Calculated properties

* Hf2NbTe2 (I4/mmm, tetragonal), sheet, N = 3 layers: SCAN+rVV10 (remark: doubtful) DOS within ~0.2 eV of E_F 0.518 states/eV per atom
* (010)-oriented W5Ag surface (Cmmm, orthorhombic), 13.9-Å-thick slab: r2SCAN meta-GGA DOS within ~0.2 eV of E_F 0.899 states/eV per atom
* LaYRuPd (F-43m, cubic): HSE06 hybrid DFT DOS within ~0.2 eV of E_F 0.457 states/eV per atom, average band velocity magnitude at E_F 4.758 10⁵ m/s
* (010)-oriented Ti4Mo3 surface (Cm, monoclinic), 7.9-Å-thick slab: DFT-LDA DOS within ~0.2 eV of E_F 1.237 states/eV per atom
* (100)-oriented MnCoGa surface (I4mm, tetragonal), 7.4-Å-thick slab: r2SCAN meta-GGA DOS within ~0.2 eV of E_F 0.384 states/eV per atom, spin polarisation in the vicinity of the Fermi level 6.63 %, largest on-site spin moment 4.021 μ_B
* (10-11)-oriented WPd4 surface (R-3m, rhombohedral), 9.5-Å-thick slab: r2SCAN+SOC DOS within ~0.2 eV of E_F 1.172 states/eV per atom
* Ni3Fe (P4/nmm), (100) surface, 3.7 Å film: r2SCAN+rVV10 DOS within ~0.2 eV of E_F 0.832 states/eV per atom, spin polarisation in the vicinity of the Fermi level -64.96 %, largest on-site spin moment 3.073 μ_B
* NbW2 (P-3m1), (10-10) surface, 15.6 Å film: GGA-PBEsol DOS within ~0.2 eV of E_F 0.682 states/eV per atom
* (100)-oriented Ca2MgNi2 surface (Immm, orthorhombic), 12.4-Å-thick slab: WC DOS within ~0.2 eV of E_F 0.490 states/eV per atom
* (001)-oriented Al5Se8 surface (F-43m, cubic), 5.2-Å-thick slab: DFT-LDA DOS within ~0.2 eV of E_F 0.383 states/eV per atom
* Heusler ScNi2Al: r2SCAN meta-GGA DOS within ~0.2 eV of E_F 0.555 states/eV per atom, average band velocity magnitude at E_F 5.127 10⁵ m/s
* Ru2PtAl3 (Cmmm, orthorhombic): optPBE-vdW DOS within ~0.2 eV of E_F 0.249 states/eV per atom